Simulation summary

At the PBEsol+D3(BJ) level, Bi substituting for Sn (next to 2 Si and 2 Sn) in Sn4Ge3Si5 (Pm) (1 in 8) (remark: doubtful: it includes the strain energy of another functional's geometry) shows a substitution energy E<sub>sub</sub> of 0.78 eV.
According to HSE06, tetragonal ErIr₂Si₂ (I4/mmm) (remark: doubtful) has an electronic DOS in a window of about ±0.4 eV centered on the Fermi energy of 0.229 states/eV per atom.
At the PET-MAD-S 1.6 (machine-learned potential) level, ordered Ta<sub>2.5</sub>Nb<sub>0.5</sub>S<sub>4</sub> (Pm, #6) shows a polycrystalline shear modulus in the Voigt-Reuss-Hill approximation of 62.37 GPa, a VRH-averaged elastic modulus E of 153.1 GPa, a max. Γ phonon freq. (computed cell) of 401.9 1/cm, a mixing energy relative to Nb<sub>3</sub>S<sub>4</sub> and Ta<sub>3</sub>S<sub>4</sub> in the P63/m structure of -0.706 meV/atom, a Poisson's ratio from the Hill-averaged bulk and shear moduli of 0.227 and a polycrystalline longitudinal sound velocity of 4.772 km/s.
At the optB88-vdW level, a Zr<sub>Y</sub> center (site 2 of 2) in Y<sub>4</sub>ZnC<sub>2</sub>Bi (P-6m2, #187) (1 in 16) (remark: doubtful: it includes the strain energy of another functional's geometry) shows a substitution energy E<sub>sub</sub> of -0.20 eV.
According to PBEsol, a neutral V<sub>Mg</sub> center in SrMgGaGe<sub>2</sub> (I-4m2, #119) (25-atom cell, from the pure elements) has an E<sub>form</sub> of 1.06 eV.
According to HLE17, CrCoP (Pnma, #62) has a calculated E<sub>g</sub> of 0.00 eV.
At the r2SCAN level, VPd<sub>2</sub>Cu (P4/mmm, #123) shows a V/N of 13.6 Å^3/atom.
According to HSE06, SrBe<sub>2</sub>PAs(100) surface (I4mm, #107) (3.7 Å film) (remark: doubtful: the cells may differ in a second way, such as a distortion that only some of them made, so their differences needn't come from the stated change) has a conduction band minimum below the vacuum level of 2.84 eV.
At the r2SCAN+D3(BJ) level, a Sc<sub>Zr</sub> center (next to 6 S) in Zr<sub>3</sub>S<sub>3</sub>Se<sub>2</sub>Te (P3m1, #156) (1 in 12) shows a substitution energy E<sub>sub</sub> of 0.17 eV.
At the WC level, ZnAl<sub>3</sub>(110) surface (P4/mmm, #123) (6.0 Å film) shows an electronic DOS in a window of about ±0.2 eV centered on the Fermi energy of 0.509 states/eV per atom.
At the rMGGAC level, a neutral V<sub>Ge</sub> center in Mg<sub>2</sub>GeO<sub>4</sub> (Fddd, #70) (28-atom cell) shows a net μ<sub>spin</sub> per cell of 4 μB and a maximum atom-resolved spin moment of 0.770 μB.
At the r2SCAN+rVV10 level, HfTaTeSSe<sub>2</sub> (C2/m, #12) shows an electronic DOS in a window of about ±0.4 eV centered on the Fermi energy of 0.368 states/eV per atom.
At the MACE-MPA-0 (machine-learned potential) level, a Tl<sub>Al</sub> center in In<sub>3</sub>GaAl<sub>2</sub>Sb<sub>6</sub> (P2, #3) (1 in 4) shows a substitution energy E<sub>sub</sub> of 0.59 eV.
According to MACE-MPA-0 (machine-learned potential), Ti2V2Mn (I4/mmm) has a polycrystalline shear modulus in the Voigt-Reuss-Hill approximation of 41.94 GPa, a VRH-averaged elastic modulus E of 114.0 GPa, an elastic stiffness constant C<sub>11</sub> of 221.4 GPa, an elastic stiffness constant C<sub>12</sub> of 80.60 GPa, an elastic stiffness constant C<sub>13</sub> of 90.23 GPa and an elastic stiffness constant C<sub>33</sub> of 248.3 GPa.
At the BEEF-vdW level, PdAu<sub>2</sub>Sn<sub>4</sub>(110) surface (C2/m, #12) (11.7 Å film) (remark: doubtful: it includes the strain energy of another functional's geometry) shows an E<sub>surf</sub> of 0.69 J/m².
At the LDA level, ordered W<sub>0.5</sub>Mo<sub>0.5</sub>(111) surface (Fd-3m, #227) (14.5 Å film) shows an E<sub>vac</sub> − E<sub>F</sub> of 3.95 eV.
At the HSE06 level, CoPdNi<sub>2</sub>(110) surface (P4/mmm, #123) (9.1 Å film) (remark: doubtful: it includes the strain energy of another functional's geometry) shows an E<sub>surf</sub> of 0.88 J/m².
According to HSE06, MgAlInSnO6 (R3) has a hole conductivity effective mass (directional harmonic mean) of 2.218 m_e and a mixing energy relative to MgIn<sub>2</sub>SnO<sub>6</sub> and MgAl<sub>2</sub>SnO<sub>6</sub> in the R3 structure of 13.19 meV/atom.
At the r2SCAN level, a neutral V<sub>Sn</sub> center (4-fold site) in LaPdAgSn<sub>2</sub> (P4/nmm, #129) (30-atom cell, from the pure elements) shows an E<sub>form</sub> of 1.80 eV.
According to r2SCAN+rVV10, a Ru<sub>Co</sub> center in a sheet of CoO<sub>2</sub> (1 in 12) has an E<sub>vac</sub> − E<sub>F</sub> of 7.92 eV.
At the r2SCAN level, a P<sub>O</sub> center (site 4 of 4) in CaCuW<sub>2</sub>O<sub>8</sub> (P-1, #2) (1 in 32) shows a substitution energy E<sub>sub</sub> of 5.28 eV.
According to PBEsol, a neutral Gd-on-Cu antisite in Gd2CuO4 (Cmce) (28-atom cell) has an electronic DOS in a window of about ±0.4 eV centered on the Fermi energy of 0.091 states/eV per atom, a spin polarisation near the Fermi level of -0.08 %, a net μ<sub>spin</sub> per cell of 63 μB and a maximum atom-resolved spin moment of 6.845 μB.
According to PBEsol, HfZr2C3 (P-3m1) has a calculated E<sub>g</sub> of 0.00 eV.
At the HSE06 level, the (100) surface of In2Al3P5 (C2) (4.4 Å film) shows an IP of 5.13 eV.
According to PBEsol, a Cu<sub>Ni</sub> center (site 1 of 4) in Co<sub>2</sub>PtNi<sub>9</sub> (P4/mmm, #123) (5.56% Cu) has an electronic DOS in a window of about ±0.4 eV centered on the Fermi energy of 1.384 states/eV per atom, a spin polarisation near the Fermi level of -62.73 %, a net μ<sub>spin</sub> per cell of 17.81 μB and a maximum atom-resolved spin moment of 1.742 μB.
At the PBEsol level, a neutral V<sub>Br</sub> center in RbLiAg<sub>2</sub>Br<sub>4</sub> (I222, #23) (32-atom cell, from the pure elements) shows an E<sub>form</sub> of 3.08 eV.
At the PBEsol level, Cr2Nb2C3Si (P3m1) (remark: doubtful) shows a ΔH<sub>f</sub> of -0.26 eV/atom.
At the PBEsol level, a (100)-oriented film of Zr<sub>2</sub>Co<sub>2</sub>Sn (about 11 Å thick (on the ordered crystal's own axes), with Mn for the outermost Co) shows an electronic DOS in a window of about ±0.2 eV centered on the Fermi energy of 0.918 states/eV per atom, a spin polarisation near the Fermi level of -7.90 % and a maximum atom-resolved spin moment of 3.674 μB.
At the HSE06 level, a F<sub>S</sub> center in 1T-TiS<sub>2</sub> (1 in 18) (remark: doubtful: it includes the strain energy of another functional's geometry) shows a substitution energy E<sub>sub</sub> of -2.40 eV.
At the MS1 level, a neutral V<sub>Ge</sub> center in La<sub>2</sub>Ni<sub>2</sub>GeSi (P-6m2, #187) (24-atom cell) shows an electronic DOS in a window of about ±0.4 eV centered on the Fermi energy of 0.870 states/eV per atom.
According to LDA, Nb<sub>2</sub>Sn<sub>2</sub>S<sub>7</sub>Se (P3m1, #156) has an electronic DOS in a window of about ±0.4 eV centered on the Fermi energy of 0.342 states/eV per atom.
At the r2SCAN+D3(BJ)-ATM level, Ra<sub>2</sub>PdO<sub>3</sub> (Immm, #71) shows a ΔH<sub>f</sub> of -2.08 eV/atom.